Computed values

amorphous FeCoTa (atomic ratio Fe:Co:Ta = 73:15:12)
functional: DFT-r2SCAN
remark: a learned potential made the glass; some cells are partly ordered
phonon heat capacity C_v(500 K) in the harmonic approximation: 0.338 J/(g K)
phonon heat capacity C_v(600 K) in the harmonic approximation: 0.341 J/(g K)

amorphous Sb38Se57S5
functional: r2SCAN+rVV10
remark: a learned potential made the glass
phonon heat capacity C_v(500 K) in the harmonic approximation: 0.265 J/(g K)
phonon heat capacity C_v(600 K) in the harmonic approximation: 0.266 J/(g K)

amorphous FeTaBC (atomic ratio Fe:Ta:B:C = 69:16:5:10)
functional: DFT-r2SCAN
remark: a learned potential made the glass
phonon heat capacity C_v(500 K) in the harmonic approximation: 0.347 J/(g K)
phonon heat capacity C_v(600 K) in the harmonic approximation: 0.352 J/(g K)

amorphous In–Zn–Ga–O (20 at.% In, 12.8 at.% Zn, 9.8 at.% Ga and 57.4 at.% O)
functional: r2SCAN+rVV10
remark: a learned potential made the glass
phonon heat capacity C_v(100 K) in the harmonic approximation: 0.189 J/(g K)
phonon heat capacity C_v(150 K) in the harmonic approximation: 0.272 J/(g K)
phonon heat capacity C_v(200 K) in the harmonic approximation: 0.336 J/(g K)
phonon heat capacity C_v(250 K) in the harmonic approximation: 0.382 J/(g K)
phonon heat capacity C_v(300 K) in the harmonic approximation: 0.415 J/(g K)
phonon heat capacity C_v(400 K) in the harmonic approximation: 0.456 J/(g K)

amorphous Co41B24P20Fe15
functional: DFT-r2SCAN
remark: a learned potential made the glass
phonon heat capacity C_v(100 K) in the harmonic approximation: 0.218 J/(g K)
phonon heat capacity C_v(150 K) in the harmonic approximation: 0.333 J/(g K)
phonon heat capacity C_v(200 K) in the harmonic approximation: 0.410 J/(g K)
phonon heat capacity C_v(250 K) in the harmonic approximation: 0.461 J/(g K)
phonon heat capacity C_v(300 K) in the harmonic approximation: 0.495 J/(g K)
phonon heat capacity C_v(400 K) in the harmonic approximation: 0.537 J/(g K)

amorphous FeScB (atomic ratio Fe:Sc:B = 64:7:29)
functional: DFT-r2SCAN
remark: a learned potential made the glass
phonon heat capacity C_v(100 K) in the harmonic approximation: 0.232 J/(g K)
phonon heat capacity C_v(150 K) in the harmonic approximation: 0.343 J/(g K)
phonon heat capacity C_v(200 K) in the harmonic approximation: 0.414 J/(g K)
phonon heat capacity C_v(250 K) in the harmonic approximation: 0.461 J/(g K)
phonon heat capacity C_v(300 K) in the harmonic approximation: 0.493 J/(g K)
phonon heat capacity C_v(400 K) in the harmonic approximation: 0.531 J/(g K)

amorphous Si18Ge13Se47Te22
functional: r2SCAN+rVV10
remark: a learned potential made the glass
phonon heat capacity C_v(500 K) in the harmonic approximation: 0.303 J/(g K)
phonon heat capacity C_v(600 K) in the harmonic approximation: 0.306 J/(g K)

amorphous La–Zr–Al–Hf–O (11 at.% La, 10.6 at.% Zr, 8.8 at.% Al, 6.2 at.% Hf and 63.4 at.% O)
functional: r2SCAN+rVV10
remark: a learned potential made the glass
phonon heat capacity C_v(100 K) in the harmonic approximation: 0.163 J/(g K)
phonon heat capacity C_v(150 K) in the harmonic approximation: 0.245 J/(g K)
phonon heat capacity C_v(200 K) in the harmonic approximation: 0.308 J/(g K)
phonon heat capacity C_v(250 K) in the harmonic approximation: 0.356 J/(g K)
phonon heat capacity C_v(300 K) in the harmonic approximation: 0.390 J/(g K)
phonon heat capacity C_v(400 K) in the harmonic approximation: 0.434 J/(g K)

amorphous Si–Ge–Al–O (17.7 at.% Si, 11.6 at.% Ge, 4.8 at.% Al and 65.9 at.% O)
functional: r2SCAN+rVV10
remark: a learned potential made the glass
phonon heat capacity C_v(500 K) in the harmonic approximation: 0.801 J/(g K)
phonon heat capacity C_v(600 K) in the harmonic approximation: 0.847 J/(g K)

amorphous FeCoNb (atomic ratio Fe:Co:Nb = 65:18:17)
functional: DFT-r2SCAN
remark: a learned potential made the glass
phonon heat capacity C_v(500 K) in the harmonic approximation: 0.386 J/(g K)
phonon heat capacity C_v(600 K) in the harmonic approximation: 0.390 J/(g K)

amorphous SiC1.703 (ρ = 2.143 g/cm³)
functional: r2SCAN+rVV10
remark: a learned potential made the glass
phonon heat capacity C_v(500 K) in the harmonic approximation: 1.06 J/(g K)
phonon heat capacity C_v(600 K) in the harmonic approximation: 1.14 J/(g K)

amorphous Si–Al–B–Zr–O–N (20.3 at.% Si, 9.2 at.% Al, 6.9 at.% B, 1.9 at.% Zr, 48.1 at.% O and 13.6 at.% N)
functional: r2SCAN+rVV10
remark: a learned potential made the glass
phonon heat capacity C_v(500 K) in the harmonic approximation: 0.963 J/(g K)
phonon heat capacity C_v(600 K) in the harmonic approximation: 1.03 J/(g K)

amorphous Ge44Se35Te21
functional: r2SCAN+rVV10
remark: a learned potential made the glass
phonon heat capacity C_v(100 K) in the harmonic approximation: 0.212 J/(g K)
phonon heat capacity C_v(150 K) in the harmonic approximation: 0.247 J/(g K)
phonon heat capacity C_v(200 K) in the harmonic approximation: 0.263 J/(g K)
phonon heat capacity C_v(250 K) in the harmonic approximation: 0.272 J/(g K)
phonon heat capacity C_v(300 K) in the harmonic approximation: 0.277 J/(g K)
phonon heat capacity C_v(400 K) in the harmonic approximation: 0.282 J/(g K)

amorphous NiWSi (atomic ratio Ni:W:Si = 76:12:12)
functional: DFT-r2SCAN
remark: a learned potential made the glass; some cells are partly ordered
phonon heat capacity C_v(100 K) in the harmonic approximation: 0.191 J/(g K)
phonon heat capacity C_v(150 K) in the harmonic approximation: 0.257 J/(g K)
phonon heat capacity C_v(200 K) in the harmonic approximation: 0.293 J/(g K)
phonon heat capacity C_v(250 K) in the harmonic approximation: 0.313 J/(g K)
phonon heat capacity C_v(300 K) in the harmonic approximation: 0.325 J/(g K)
phonon heat capacity C_v(400 K) in the harmonic approximation: 0.338 J/(g K)

amorphous GeSiTeSe (atomic ratio Ge:Si:Te:Se = 31:22:30:17)
functional: r2SCAN+rVV10
remark: a learned potential made the glass
phonon heat capacity C_v(500 K) in the harmonic approximation: 0.301 J/(g K)
phonon heat capacity C_v(600 K) in the harmonic approximation: 0.304 J/(g K)

amorphous La–Ba–O (28.3 at.% La, 14.6 at.% Ba and 57.1 at.% O)
functional: r2SCAN+rVV10
remark: a learned potential made the glass
phonon heat capacity C_v(500 K) in the harmonic approximation: 0.347 J/(g K)
phonon heat capacity C_v(600 K) in the harmonic approximation: 0.352 J/(g K)

amorphous C65B25N10 at 2.802 g/cm³
functional: r2SCAN+rVV10
remark: a learned potential made the glass
phonon heat capacity C_v(500 K) in the harmonic approximation: 1.32 J/(g K)
phonon heat capacity C_v(600 K) in the harmonic approximation: 1.49 J/(g K)

amorphous Si oxynitride with 37% N
functional: r2SCAN+rVV10
remark: a learned potential made the glass
phonon heat capacity C_v(500 K) in the harmonic approximation: 0.965 J/(g K)
phonon heat capacity C_v(600 K) in the harmonic approximation: 1.03 J/(g K)

amorphous FeCoNbZr (atomic ratio Fe:Co:Nb:Zr = 65:17:13:5)
functional: DFT-r2SCAN
remark: a learned potential made the glass; some cells are partly ordered
phonon heat capacity C_v(100 K) in the harmonic approximation: 0.229 J/(g K)
phonon heat capacity C_v(150 K) in the harmonic approximation: 0.302 J/(g K)
phonon heat capacity C_v(200 K) in the harmonic approximation: 0.338 J/(g K)
phonon heat capacity C_v(250 K) in the harmonic approximation: 0.357 J/(g K)
phonon heat capacity C_v(300 K) in the harmonic approximation: 0.368 J/(g K)
phonon heat capacity C_v(400 K) in the harmonic approximation: 0.380 J/(g K)

amorphous Zr53Ti47 oxide
functional: r2SCAN+rVV10
remark: a learned potential made the glass
phonon heat capacity C_v(500 K) in the harmonic approximation: 0.644 J/(g K)
phonon heat capacity C_v(600 K) in the harmonic approximation: 0.667 J/(g K)

amorphous Al46Pb23Ge16Zr15 oxide
functional: r2SCAN+rVV10
remark: a learned potential made the glass
phonon heat capacity C_v(100 K) in the harmonic approximation: 0.176 J/(g K)
phonon heat capacity C_v(150 K) in the harmonic approximation: 0.258 J/(g K)
phonon heat capacity C_v(200 K) in the harmonic approximation: 0.323 J/(g K)
phonon heat capacity C_v(250 K) in the harmonic approximation: 0.375 J/(g K)
phonon heat capacity C_v(300 K) in the harmonic approximation: 0.414 J/(g K)
phonon heat capacity C_v(400 K) in the harmonic approximation: 0.468 J/(g K)

amorphous Zn–Ga–O (27.3 at.% Zn, 18.2 at.% Ga and 54.5 at.% O)
functional: r2SCAN+rVV10
remark: a learned potential made the glass
phonon heat capacity C_v(100 K) in the harmonic approximation: 0.228 J/(g K)
phonon heat capacity C_v(150 K) in the harmonic approximation: 0.325 J/(g K)
phonon heat capacity C_v(200 K) in the harmonic approximation: 0.399 J/(g K)
phonon heat capacity C_v(250 K) in the harmonic approximation: 0.454 J/(g K)
phonon heat capacity C_v(300 K) in the harmonic approximation: 0.494 J/(g K)
phonon heat capacity C_v(400 K) in the harmonic approximation: 0.545 J/(g K)

amorphous Ge20As19Te61
functional: r2SCAN+rVV10
remark: a learned potential made the glass
phonon heat capacity C_v(100 K) in the harmonic approximation: 0.183 J/(g K)
phonon heat capacity C_v(150 K) in the harmonic approximation: 0.207 J/(g K)
phonon heat capacity C_v(200 K) in the harmonic approximation: 0.218 J/(g K)
phonon heat capacity C_v(250 K) in the harmonic approximation: 0.223 J/(g K)
phonon heat capacity C_v(300 K) in the harmonic approximation: 0.226 J/(g K)
phonon heat capacity C_v(400 K) in the harmonic approximation: 0.230 J/(g K)

amorphous Co47Fe34B19
functional: DFT-r2SCAN
remark: a learned potential made the glass
phonon heat capacity C_v(100 K) in the harmonic approximation: 0.231 J/(g K)
phonon heat capacity C_v(150 K) in the harmonic approximation: 0.327 J/(g K)
phonon heat capacity C_v(200 K) in the harmonic approximation: 0.384 J/(g K)
phonon heat capacity C_v(250 K) in the harmonic approximation: 0.419 J/(g K)
phonon heat capacity C_v(300 K) in the harmonic approximation: 0.443 J/(g K)
phonon heat capacity C_v(400 K) in the harmonic approximation: 0.470 J/(g K)

amorphous C58Si42 at 2.582 g/cm³
functional: r2SCAN+rVV10
remark: a learned potential made the glass
phonon heat capacity C_v(500 K) in the harmonic approximation: 1.05 J/(g K)
phonon heat capacity C_v(600 K) in the harmonic approximation: 1.12 J/(g K)

amorphous SbTeS (atomic ratio Sb:Te:S = 53:28:19)
functional: r2SCAN+rVV10
remark: a learned potential made the glass
phonon heat capacity C_v(500 K) in the harmonic approximation: 0.231 J/(g K)
phonon heat capacity C_v(600 K) in the harmonic approximation: 0.232 J/(g K)

amorphous Si–B–La–O (23.9 at.% Si, 6 at.% B, 5.3 at.% La and 64.8 at.% O)
functional: r2SCAN+rVV10
remark: a learned potential made the glass
phonon heat capacity C_v(500 K) in the harmonic approximation: 0.783 J/(g K)
phonon heat capacity C_v(600 K) in the harmonic approximation: 0.834 J/(g K)

amorphous Nb61Zr39 oxide
functional: r2SCAN+rVV10
remark: a learned potential made the glass
phonon heat capacity C_v(500 K) in the harmonic approximation: 0.565 J/(g K)
phonon heat capacity C_v(600 K) in the harmonic approximation: 0.585 J/(g K)

a-Co57B32P11 (at.%)
functional: DFT-r2SCAN
remark: a learned potential made the glass
phonon heat capacity C_v(100 K) in the harmonic approximation: 0.214 J/(g K)
phonon heat capacity C_v(150 K) in the harmonic approximation: 0.327 J/(g K)
phonon heat capacity C_v(200 K) in the harmonic approximation: 0.405 J/(g K)
phonon heat capacity C_v(250 K) in the harmonic approximation: 0.459 J/(g K)
phonon heat capacity C_v(300 K) in the harmonic approximation: 0.496 J/(g K)
phonon heat capacity C_v(400 K) in the harmonic approximation: 0.541 J/(g K)

amorphous AsTeSe (atomic ratio As:Te:Se = 16:58:26)
functional: r2SCAN+rVV10
remark: a learned potential made the glass
phonon heat capacity C_v(100 K) in the harmonic approximation: 0.188 J/(g K)
phonon heat capacity C_v(150 K) in the harmonic approximation: 0.210 J/(g K)
phonon heat capacity C_v(200 K) in the harmonic approximation: 0.220 J/(g K)
phonon heat capacity C_v(250 K) in the harmonic approximation: 0.225 J/(g K)
phonon heat capacity C_v(300 K) in the harmonic approximation: 0.227 J/(g K)
phonon heat capacity C_v(400 K) in the harmonic approximation: 0.230 J/(g K)

amorphous La50Nb37Ta13 oxide
functional: r2SCAN+rVV10
remark: a learned potential made the glass
phonon heat capacity C_v(500 K) in the harmonic approximation: 0.424 J/(g K)
phonon heat capacity C_v(600 K) in the harmonic approximation: 0.436 J/(g K)

amorphous NiTiNbZr (atomic ratio Ni:Ti:Nb:Zr = 59:25:9:7)
functional: DFT-r2SCAN
remark: a learned potential made the glass
phonon heat capacity C_v(500 K) in the harmonic approximation: 0.396 J/(g K)
phonon heat capacity C_v(600 K) in the harmonic approximation: 0.400 J/(g K)